According to DFT-PBEsol, Ir4Sc3Ti in P4/mmm has a cell volume per atom of 16 Å³/atom.